Simulation summary

HSE03 run on NiAgCu₃ (space group #160) finished: electronic DOS in a window of about ±0.2 eV centered on the Fermi energy = 0.264 states/eV per atom, spin polarization near E_F = -11.96 %, largest local magnetic moment (spin contribution) = 1.158 Bohr magnetons
PET-OMAD-S (machine-learned potential) run on Pt₃Tl (space group #221) finished: mean atomic volume = 16.4 Å3/atom
DFT (PBEsol) run on Au₃TaTe₄ (space group #215) (remark: doubtful: two programs disagree under PBEsol) finished: average electron effective mass = 0.92 mₑ
r2SCAN meta-GGA run on LaNiZnSi (space group #160) finished: phonon contribution to the basal-plane electrical resistivity at 300 K = 33.38 μΩ·cm, phonon-limited resistivity along the c axis at 300 K = 93.89 μΩ·cm, EPC constant λ = 0.690, electronic MFP λ_e (T = 300 K) = 4.532 nm
r2SCAN meta-GGA run on Sr₂LaNbO₆ (space group #12), in the Ba₂LaNbO₆ lattice finished: average nearest-neighbor distance ⟨d_NN⟩ = 2.183 Å, mean Sr-site bond distance (CN = 5) = 2.642 Å
DFT (PBEsol) run on ZnGa₃ (space group #139) finished: heat of formation = 0.05 eV per atom
r2SCAN+D3(BJ)-ATM run on ScInNb₂S₈ (space group #3) finished: heat of formation = -1.18 eV per atom
DFT (PBEsol) run on Hf₅CN₄ (space group #87), at a pressure of 6 GPa finished: electronic DOS in a window of about ±0.2 eV centered on the Fermi energy = 0.259 states/eV per atom
HSE06 hybrid DFT run on CaAlGaPo₄ (space group #23) finished: calculated lowest direct bandgap = 1.073 eV
DFT (PBEsol) run on MgSrNF (space group #160) finished: lowest zone-centre optic mode frequency (negative when imaginary) = 145.6 cm^-1
DFT (PBEsol) run on ScAl₄N₅ (space group #119) (remark: without LO-TO splitting) finished: highest-frequency Γ mode without LO–TO splitting = 812 cm^-1
DFT-LDA run on Ca2Si (space group Fm-3m), +4.5% uniaxial strain along [001], other dimensions held finished: total energy per atom referenced to zero strain = 15.23 meV atom⁻¹, tension-positive uniaxial stress = 3.763 GPa
BEEF-vdW run on AgHg2GaTe4 (space group I-42m), +1.2% biaxial strain in the (001) plane finished: lowest zone-centre optic mode frequency (negative when imaginary) = 17.58 cm^-1
r2SCAN+rVV10 run on Zn5STe4 (space group I-4) finished: heat of formation = -0.61 eV per atom
SevenNet-0 (machine-learned potential) run on NbRh₂ (space group #194) finished: heat of formation = -0.46 eV per atom
mBJ run on Cs₂CN₂ (space group #12) (remark: doubtful) finished: harmonic average of the effective mass of holes over crystal directions = 2.268 mₑ
HSE06 hybrid DFT run on Rh₃Ga₂Al (space group #123) finished: incompressibility = 215 GPa
SevenNet-l3i5 (machine-learned potential) run on La₃Al₄Ge₂ (space group #189) finished: incompressibility = 61 GPa
DFT (PBEsol) run on TiMnIrNi (space group #47) (remark: not the ground state; doubtful: it relaxed to a cell whose proportions differ from the given one's by over 8%) finished: mean atomic volume = 12.7 Å3/atom
r2SCAN+SOC run on Hg₄CdS₃Se₂ (space group #107) finished: mean atomic volume = 21.8 Å3/atom
r2SCAN meta-GGA run on AgZnAsO₄ (space group #82) finished: mean atomic volume = 14.6 Å3/atom
PET-OMat-S (machine-learned potential) run on trirutile-type MgBi₂O₆, -0.5% equibiaxial strain in (001) (remark: without LO-TO splitting) finished: highest-frequency Γ mode without LO–TO splitting = 626 cm^-1
SG4 run on ScAlSi (space group #139), in the ScAlGe lattice finished: electronic DOS in a window of about ±0.2 eV centered on the Fermi energy = 0.440 states/eV per atom
WC run on ScAuF4 (space group P4/mmm) finished: heat of formation = -2.54 eV per atom